Computed values

Within GGA-PBEsol, Ba₁₅ZrCa₈Au₈ (I4mm) is found to have an average DOS within approximately ±0.4 eV of the Fermi level of 1.031 states/eV per atom.

Within GGA-PBEsol, the (0001) surface of Sr4HgPb2 (R-3m) (9.2 Å film) is found to have a conduction band minimum below the vacuum level of 2.38 eV.

Ga incorporated on the Si sublattice (6-fold site) in BaAu₆Si₈ (R-3) (1 in 16) was studied in optB88-vdW, where its average DOS within approximately ±0.4 eV of the Fermi level equals 0.377 states/eV per atom.

Within MN12-L, Ag (Im-3m) (remark: doubtful) is found to have an extinction coefficient κ (λ = 589 nm) of 2.912.

A neutral Pt vacancy in La₈RuIrPt₂ (P2/m) (24-atom cell, from the pure elements) was studied in GGA-PBEsol, where its formation enthalpy equals 2.46 eV.

Within GGA-PBEsol, SrBeSbH (P3m1) is found to have a C13 of 24.68 GPa, a C33 of 79.00 GPa, a C44 of 42.72 GPa, a Poisson's ratio from the Hill-averaged bulk and shear moduli of 0.183, a longitudinal sound velocity v_l (polycrystalline) of 4.716 km/s and an aggregate shear-wave velocity V_S of 2.938 km/s.

Within r²SCAN+D3(BJ)-ATM, Cu₂HfSe₃ (P2₁/m) is found to have a m_e* of 0.50 m_e.

A (100)-oriented surface of MgCd₄S₅ (I-4m2) (8.2 Å film) was studied in N12-SX, where its VBM depth below vacuum equals 6.51 eV.

Within r²SCAN, Fe25Ir2 (I4/mmm) (middle pair) is found to have an average DOS within approximately ±0.4 eV of the Fermi level of 1.540 states/eV per atom.

Within SCAN, a neutral Mo antisite on the Cr site in MoCr₂ (Fd-3m) (24-atom cell, Mo-rich) (remark: doubtful: it includes the strain energy of another functional's geometry) is found to have a formation enthalpy of 0.73 eV.

Within PET-OMAD-S (machine-learned potential), LiCuAg₂Cl₄ (I-42m) is found to have a Voigt–Reuss–Hill shear modulus of 2.90 GPa, a VRH Young's modulus of 8.45 GPa, a C11 of 35.77 GPa, a C12 of 31.68 GPa, a C13 of 36.29 GPa and a C33 of 47.37 GPa.

Within GGA-PBEsol, MnBiSe₂I (C2/m) (remark: not the ground state) is found to have a maximum atom-resolved spin moment of 4.360 Bohr magnetons.

Au incorporated on the Cu sublattice (site 4 of 4) in Ag₂Cu₂Al (P3m1) (25% Au) was studied in r²SCAN+D3(BJ), where its average DOS within approximately ±0.4 eV of the Fermi level equals 0.274 states/eV per atom.

The (101) surface of Hf5TaFe4 (P4/mmm) (9.2 Å film) was studied in HSE (remark: doubtful: it includes the strain energy of another functional's geometry), where its specific surface energy equals 2.91 J/m2.

Within optB88-vdW, a neutral interstitial H atom in Hf₂ZrPd₉ (P4/mmm) (24-atom cell, from the pure elements) (remark: doubtful: it includes the strain energy of another functional's geometry) is found to have a formation enthalpy of 0.83 eV.

A neutral Ge antisite on the In site (site 1 of 3) in Ba₂In₄GeSn₃ (P-4m2) (30-atom cell, from the pure elements) was studied in PET-OMat-S (machine-learned potential), where its formation enthalpy equals 0.33 eV.

Within HISS, Pd3Si (I-4) is found to have an average DOS within approximately ±0.4 eV of the Fermi level of 0.288 states/eV per atom.

A neutral Mg antisite on the Cu site in MgH₆Cu₃O₆Cl₂ (P-3m1) (36-atom cell) was studied in r²SCAN, where its average outward relaxation of the first-neighbor shell around the defect equals 0.056 Å and its largest displacement of a host atom equals 0.180 Å.

Within r²SCAN+rVV10+SOC, a (001)-oriented surface of Ru₅AuGa₆ (Immm) (12.7 Å film) is found to have an average DOS within approximately ±0.2 eV of the Fermi level of 0.612 states/eV per atom.

Within GGA-PBEsol, Ag₆BiAsO₈ (R3) (remark: doubtful: it relaxed to a cell whose proportions differ from the given one's by over 8%) is found to have an average DOS within approximately ±0.4 eV of the Fermi level of 0.509 states/eV per atom, an ω_max(Γ) of the simulation cell of 679.4 cm-1 and an excess enthalpy over a mechanical mixture of R3c Ag₃AsO₄ and R3c Ag₃BiO₄ of 45.87 meV/atom.

PdAu2Zn6 (C2/m) was studied in r²SCAN, where its separation of the closest pair of atoms equals 2.628 Å.

The (100) surface of CdSnO3 (Pnma) (11.2 Å film) was studied in OFR2, where its VBM depth below vacuum equals 6.21 eV.

A (100)-oriented surface of Cs₂CuBrCl₆ (I4/mmm) (7.5 Å film) was studied in r²SCAN, where its conduction band minimum below the vacuum level equals 6.02 eV.

Within HSE, a (010)-oriented surface of LaY₂Ni₄Zn₂ (C2/m) (4.1 Å film) (remark: doubtful) is found to have an average DOS within approximately ±0.2 eV of the Fermi level of 0.458 states/eV per atom.